formula  case  theory  remark  segregation energy, E_seg, with respect to the most stable bulk site in Cu (negative for attraction) [eV]
C diffusion along the coincidence interface of Cu(111) with N-terminated wurtzite AlN(000-1)  13:9 heterointerface supercell, azimuthal angle 13.9°, misfit strain of -2.2% and -2.2% accommodated in AlN  DFT (r2SCAN)  this method missed its lab check; an idealized interface; the cell's two interfaces act on each other across the thin layer  -0.58
grain boundary diffusion of Pd along the Σ3(111)[1-10] symmetric tilt boundary of fcc Cu  -  DFT (PBEsol)  the same calculation in r2SCAN missed its lab check  0.01
N diffusion along the coincidence interface of Cu(111) with bcc Ta(110)  coincidence lattice with 14:10 surface cells, θ = 10.2°, ε(Ta) = 3.1%, -2.7%  DFT (r2SCAN)  this method missed its lab check; an idealized interface; the defect probably lies lower away from the interface  -4.50
Ru diffusion along the coincidence interface between Cu (111) and the Ta-terminated (0001) face of WC-type TaN  4:3 heterointerface supercell, azimuthal angle 30°, misfit strain of -0.6% and -0.6% accommodated in TaN  DFT (PBEsol)  the same calculation in r2SCAN missed its lab check; an idealized interface; may depend on the cell's width  -1.02
boron diffusion along the coincidence-site-lattice interface between copper (111) and titanium-terminated TiN(111)  4:3 heterointerface supercell, azimuthal angle 30°, misfit strain of -2.4% and -2.4% accommodated in TiN  DFT (PBEsol)  the same calculation in r2SCAN missed its lab check; an idealized interface  -1.29
Mn diffusion along the Cu(111)/Ti(0001) coincidence interface  coincidence lattice with 4:3 surface cells, θ = 30°, ε(Ti) = -0.6%, -0.6%  DFT (PBEsol)  the same calculation in r2SCAN missed its lab check; an idealized interface  -0.11
S diffusion along the coincidence-site-lattice interface between Cu(111) and Al-terminated α-Al2O3(0001)  13:4 heterointerface supercell, azimuthal angle 13.9°, misfit strain of -4.2% and -4.2% accommodated in Al2O3  RPBE  the same calculation in r2SCAN missed its lab check; an idealized interface; metastable, as the host can rebuild around the defect; the cell's two interfaces act on each other across the thin layer  -1.37
O diffusion along the coincidence interface of Cu(111) with Ta-terminated trigonal Ta2N(0001)  13:9 heterointerface supercell, azimuthal angle 13.9°, misfit strain of -1.2% and -1.2% accommodated in Ta2N  DFT (PBEsol)  the same calculation in r2SCAN missed its lab check; an idealized interface  -2.50